Simulation summary

When HCOOH* decomposition to COOH* and H* on the (10-15) face of ruthenium carrying 1.8 acetylacetonate groups per square nanometer (1.69 nm² cell, acac: acetylacetonate) is calculated with rev-vdW-DF2 (remark: the saddle is mainly another motion than the bond's breaking), the C–H distance in the transition state, breaking bond is 1.14 Å, the ν‡ (magnitude of the imaginary frequency, fixed slab) is 207 1/cm, the transition-state net Bader charge of the adsorbate is -0.39 e and the ZPE correction to the forward barrier is -0.05 eV.
When a surface O atom (bonded to H, and to Si of the adsorbate; accepting an H bond from N, donating an H bond to O; 0.9 Å above the adsorbate-free surface's top heavy atom) beside reacted SiMe3Cl (split into C3H10OSi (with OH from the slab, with no bond to the surface) and Cl (on Ga)) on GaN(10-10) with coadsorbed OH and H, one on each first-layer Ga and N atom, respectively (at a coverage of 1.01/nm²) is calculated with r2SCAN+rVV10 (remark: other products may be lower), the d(O–H) is 0.99 Å, the r(O_surf–Si_ads) is 1.67 Å, the H···acceptor distance of the hydrogen bond accepted from N is 1.95 Å and the H···O distance of the donated hydrogen bond is 1.72 Å.
We ran r2SCAN on r2SCAN+rVV10 geometries on one triplet O2 molecule in a-Al2O3 (single-cell bottleneck, center-to-nearest-atom distance 1.63 Å in the pristine glass, closest approach 1.92 Å between O and Al) (remark: not checked against measurements; a learned potential made the glass; bonds of the glass change; the search can miss sites where the gas takes an electron or reacts; for the intact gas, which may also react with the glass; the gas reacts beyond the saddle; the gas is partly an ion, which semilocal DFT favours; some of the gas's spin passes to the glass; a lower path may be missing) and found that its permeation activation energy E_P (maximum along the most favorable pathway through the glass, measured from the free gas) is 5.05 eV and its bottleneck energy of the easiest diffusion path through the glass, relative to the most stable site is 4.21 eV.
When a C atom (bonded to 2 H, N and C; one of 6 alike) of intact adsorbed Ta(NtBu)(NEt2)3 on bare Si(100) p(2×2) surface with tilted dimers (at a coverage of 0.42/nm²) is calculated with PBEsol ΔSCF on r2SCAN+rVV10 geometries (remark: its lab check passed, but had no case like this; at best metastable, as a reacted form is lower), the C 1s core-level binding energy (CLBE, from the surface's pre-adsorption vacuum level, aligned to one measured peak) is 290.49 eV.
When SiMe3Cl adsorbed on α-quartz SiO2(10-10) with 7.6 vicinal silanols per nm² (coverage 0.76 per nm², intact) is calculated with r2SCAN+rVV10, the adsorbate net charge from Bader analysis is 0.04 e and the change in vacuum level on adsorption is -0.62 eV.
When the C–S complex (C_N–S_N) in AlN (aluminum nitride) (charge +1, spin 1/2, about Cs symmetry, nucleus: Al with 2 N at 1.84 Å, 1 C at 1.94 Å and 1 S at 2.30 Å, 1.94 Å from the atom with the most spin) is calculated with PBEsol on HSE06 geometries (remark: the isotropic part lacks core polarization), the isotropic ²⁷Al HFCC is 34.1 MHz and the ²⁷Al anisotropic hyperfine constant b (A∥ = a + 2b) is 7.97 MHz.
When an ordered monolayer of the carboxylic acid C12H25NO2 (R-COOH → RCOO* + H*, R = 11-aminoundecyl, H* on a surface anion) on bare m-HfO2(001) surface (molecular coverage 3.79 nm⁻², 1 per periodic cell) is calculated with BEEF-vdW on rev-vdW-DF2 geometries (remark: this kind of calculation missed its lab check; such changes were mostly too negative; the surface may rebuild to a lower form; includes a rearrangement of the surface), the change in work function after coating, taken as the vacuum-level step with band bending neglected is -2.69 eV.
When an intermediate of the gas-phase protolysis SiH(N(CH3)2)3 + HBr → SiHBr(N(CH3)2)2 + HN(CH3)2 (singlet, whose only reacting bonds are the old Si-N and the new H-N) is calculated with PW6B95-D3(BJ)//ωB97X-D3(BJ) (remark: not checked against measurements), the ΔH(298 K) relative to separated reactants is -55.1 kJ mol⁻¹.
We ran LAK on r2SCAN geometries on an O atom (bonded to 1 In and 2 Ga; 2.64 Å from the defect) at an O vacancy with one H 3.7 Å away (charge +1; as H on metal; the missing O was bonded to 3 In and 2 Zn; the metals nearest to the vacant site are Zn at 2.2 Å, In at 2.2 Å, In at 2.3 Å, In at 2.5 Å and Zn at 2.5 Å) in amorphous In-Ga-Zn oxide (In:Ga:Zn = 2:1:3) (remark: such values missed their lab check; a learned potential made the glass) and found that its C_Q (e²qQ/h) of ¹⁷O is 4.70 MHz.
We ran r2SCAN+rVV10 with PBEsol's Born charges and ε∞ on perovskite BaTiO3 with 1 Ti replaced by Ta and 1 O by N in a supercell of 8 formula units (most stable configuration found, fully relaxed cell, monoclinic Cm, pseudocubic a ≤ b ≤ c, monodomain, constant strain, T = 0 K) (remark: this method missed its lab check; the cell is polar, so this may be a frozen ferroelectric's response) and found that its average total (electronic + ionic) dielectric constant is 50.9, its static dielectric constant along a is 56.1, its static dielectric constant along b is 56.1 and its zero-frequency relative permittivity for E ∥ c is 40.3.
When interstitial La in Si-rich a-SiN:H (13 at.% H) (q = +3, ensemble mean over amorphous models, lowest-energy site in each) is calculated with r2SCAN meta-GGA (remark: this method missed its lab check; the glass is a bond-switching model), the shortest interatomic distance from La is 2.37 Å.
We ran PBEsol ΔSCF on r2SCAN+rVV10 geometries on a Cl atom (bonded to Ti of the surface) of reacted SiMeCl3 (split into CH3Cl2Si (on Ti) and Cl (on Ti)) on bare TiN(100) (coverage 0.86 per nm²) (remark: not checked against measurements; other products may be lower) and found that its core-level Cl 2p3/2 binding-energy shift (relative to Cl bonded to Si in gaseous SiMeCl3, after adding the adsorbate-free surface's work function) is -5.33 eV.
When the reaction WOCl4(g) + 3 HCOOH(g) → W(s) + 3 CO2(g) + 4 HCl(g) + H2O(g) is calculated with rev-vdW-DF2 (remark: this method missed its lab check, putting depositions too far uphill), the electronic energy of reaction is 1.38 eV, the reaction free energy at 200 °C with each gas at 1 bar is -1.41 eV, the reaction free energy at 300 °C with each gas at 1 bar is -1.91 eV and the reaction free energy at 400 °C with each gas at 1 bar is -2.41 eV.
We ran ωB97X-D3(BJ) on gaseous FeCpEt(CO)2⁻ (doublet, anion of: dicarbonyl(cyclopentadienyl)(ethyl)iron) and found that its ZPVE is 4.448 eV.
When the reaction SiH3N(CH3)2* → N(CH3)2* + SiH3* on Co/Si-terminated CoSi(100) precovered with 1.9 (EtCp) per nm² (cell cross-section 1.56 nm^2) is calculated with optB88-vdW//rev-vdW-DF2 (remark: the same calculation in rev-vdW-DF2 missed its lab check on clean surfaces' barriers; only an estimate, as no saddle converged; the clean surface's cell may differ in width), the change in transition-state energy from the clean surface, with both energies relative to the gas is 0.31 eV.
We ran RPBE on Mo3Si in Pm-3n (Cr3Si-type structure, in tension along [100], other stresses relaxed) and found that its true stress in tension at 1% strain is 3.70 GPa, its true stress in tension at 2.5% strain is 8.72 GPa, its true stress in tension at 5% strain is 15.9 GPa, its true stress in tension at 7.5% strain is 21.5 GPa, its true stress in tension at 10% strain is 26.0 GPa and its true stress in tension at 12.5% strain is 29.4 GPa.
When an O atom (neighbours Zn at 1.87 Å (which has 4 O), Zn at 1.91 Å (4 O), Zn at 1.92 Å (4 O)) in a-InGaZnO (In:Ga:Zn = 1:3:6) (non-defective cell, melt-quench realization 7, spectrum broadened by 1 eV, photon energies calibrated using the experimental ZnO peak) is calculated with r2SCAN with a full core hole (remark: such values missed their lab check; a learned potential made the glass), the E_onset (O K-edge, σ = 0.25 Mb) is 531.56 eV, the spectral centroid E_c of the oxygen K-edge absorption in the range 528 to 548 eV is 538.64 eV, the E_peak (O K-edge XAS, peak 1 of 6) is 533.4 eV, the O K-edge XAS peak position (peak 2 of 6) is 536.2 eV, the O K-edge XAS peak energy E_peak (3rd of 6) is 537.9 eV and the E_peak (O K-edge XAS, peak 4 of 6) is 540.0 eV.
When the gas-phase ligand exchange Sc(CH3)Br2 + Al(CH3)3 → Sc(CH3)2Br + Al(CH3)2Br is calculated with collision-limit rate theory on ωB97M-V//ωB97X-D3(BJ) (remark: not checked against measurements; no saddle was found, and the real rate may be far lower; the pair may be trapped as a complex), the upper-bound log₁₀[k_∞(100 °C)/(cm³ molec⁻¹ s⁻¹)] is -16.4, the upper-bound log₁₀[k_∞(200 °C)/(cm³ molec⁻¹ s⁻¹)] is -14.7, the upper-bound log₁₀[k_∞(300 °C)/(cm³ molec⁻¹ s⁻¹)] is -13.5 and the upper-bound log₁₀[k_∞(400 °C)/(cm³ molec⁻¹ s⁻¹)] is -12.7.
When dissociation of adsorbed AlHCl into AlCl* and H* on Al-terminated NiAl(100) is calculated with harmonic transition-state theory on r2SCAN+rVV10//rev-vdW-DF2 (remark: the same calculation in rev-vdW-DF2 missed its lab check on barriers), the base-10 logarithm of the forward reaction rate constant in s⁻¹ at 200 °C is 8.7, the base-10 logarithm of the forward reaction rate constant in s⁻¹ at 300 °C is 9.5, the base-10 logarithm of the forward reaction rate constant in s⁻¹ at 400 °C is 10.0 and the log10 k_b (s⁻¹ per site, unit coverages) at 300 °C is 7.1.
When barium-doped ZrO2 in the polar Pca2_1 phase, Ba on 6.25% of cation sites with compensating V_O on 3.12% of O sites ((111) film, +2% biaxial strain, Zr30Ba2O62 SQS cell, homogeneous polarization switching via Pbcm with O crossing the cation planes) is calculated with DFT-LDA (remark: not checked against measurements; the polar phase is strongly distorted), the ferroelectric switching barrier is 137.5 meV per formula unit, the ΔE between final and initial polarization states, E_final − E_initial, with dopants kept on their original sites is 10.5 meV per formula unit and the P_sp (half the switching charge along c) is 75.7 μC/cm2.
We ran rev-vdW-DF2 on r2SCAN+rVV10 geometries on the reaction Si-O + NH3 → Si-NH2 + H-O of one molecule with one Si-O bond in a-HfSiO4 (mean from a sample of 3 typical bonds) (remark: barely checked against measurements; a learned potential made the glass; probably about 0.2 eV too low, to judge by coupled cluster on molecules; the search is unsure in glasses with a metal; at some sites the attacked bond doesn't fully break; the search may have missed a lower form; includes the molecule's move from another atom, where it may react more easily; at some sites a higher saddle may lie on the way) and found that its ΔE‡ relative to the molecule's lowest minimum beside the bond is 2.32 eV.
When the transition state of the gas-phase protolysis Ta(CH3O)I4 + CH3OH → Ta(CH3O)2I3 + HI (singlet path) is calculated with ωB97X-D3(BJ), the forming H–I bond length is 1.72 Å and the H–I Mayer bond order (forming bond) is 0.74.
We ran LAK on r2SCAN geometries on a Ga atom (bonded to 4 O and 1 H; to 5 O without the defect; 1.74 Å from the defect) at an O vacancy holding two H (charge 0; as two H on metals; the missing O was bonded to 3 Ga; nearest metals Ga at 1.7 Å, Ga at 1.9 Å, Ga at 2.1 Å, Zn at 2.9 Å and Ga at 3.0 Å) in amorphous Ga-Zn oxide (Ga:Zn = 5:1) (remark: such values missed their lab check; a learned potential made the glass; the sign means little, as η is near 1) and found that its C_Q (e²qQ/h) of ⁷¹Ga is 20.9 MHz.
We ran r2SCAN meta-GGA on the recoil ejection of MoBr from the surface of (110)-oriented molybdenum with 7.2 × 10¹⁴ bromine atoms/cm² added to its bare surface (whole-group outward normal kick of MoBr (shared ligands counted), surface bonds 10 Mo-Mo + 1 Mo-Br + 2 Br-Mo, Mo depth 2.07 Å below the highest atom, 0.84 nm² cell at 0 K) (remark: this method missed its lab check on differences between elements' cohesive energies) and found that its frozen-fragment dissociation energy for loss of neutral MoBr is 8.11 eV.